DFT results

[r2SCAN+rVV10] amorphous silicon oxycarbide with 9% C and no H (modelled as Si42C10O64), one HCl molecule, at one cell's lowest site, centred 3.31 Å from the nearest atom of the undisturbed glass, closest contact H to O 2.15 Å, at rest (remark: the glass is a bond-switching model; for the intact gas, which may also react with the glass): harmonic wavenumber of the guest with the glass held still (highest mode) = 2820 cm-1, harmonic wavenumber of the guest with the glass held still (2nd highest mode) = 320 cm-1, harmonic wavenumber of the guest with the glass held still (3rd highest mode) = 180 cm-1, harmonic wavenumber of the guest with the glass held still (4th highest mode) = 80 cm-1, harmonic wavenumber of the guest with the glass held still (5th highest mode) = 70 cm-1, harmonic wavenumber of the guest with the glass held still (6th highest mode) = 60 cm-1
[r2SCAN+rVV10] hydrogenated amorphous silicon nitride (SiN:H) with 20% H (modelled as Si44N62H26), one Ne atom, at one cell's lowest site, centred 2.18 Å from the nearest atom of the undisturbed glass, closest contact Ne to H 2.26 Å, at rest (remark: the glass is a bond-switching model): harmonic wavenumber of the guest with the glass held still (highest mode) = 150 cm-1, harmonic wavenumber of the guest with the glass held still (2nd highest mode) = 120 cm-1, harmonic wavenumber of the guest with the glass held still (3rd highest mode) = 60 cm-1
[r2SCAN+rVV10] hydrogenated amorphous silicon carbonitride (SiCN:H) with 39% H (modelled as Si36N22C28H54), one Xe atom, at one cell's bottleneck, centred 1.57 Å from the nearest atom of the undisturbed glass, closest contact Xe to H 2.81 Å, at the transition state (remark: the glass is a bond-switching model): harmonic wavenumber of the guest with the glass held still (highest mode) = 90 cm-1, harmonic wavenumber of the guest with the glass held still (2nd highest mode) = 60 cm-1
[r2SCAN+rVV10] Si30C10O55H30 model of organosilicate glass (SiCOH) with a methyl-to-silicon ratio of 1:3, one NH3 molecule, energetically preferred site in one glass model, centered 2.22 Å from the nearest atom of the unperturbed network, closest approach N–Si at 2.01 Å, guest at rest (remark: the glass is a bond-switching model): harmonic wavenumber of the guest with the glass held still (highest mode) = 3550 cm-1, harmonic wavenumber of the guest with the glass held still (2nd highest mode) = 3520 cm-1, harmonic wavenumber of the guest with the glass held still (3rd highest mode) = 3420 cm-1, harmonic wavenumber of the guest with the glass held still (4th highest mode) = 1630 cm-1, harmonic wavenumber of the guest with the glass held still (5th highest mode) = 1620 cm-1, harmonic wavenumber of the guest with the glass held still (6th highest mode) = 1320 cm-1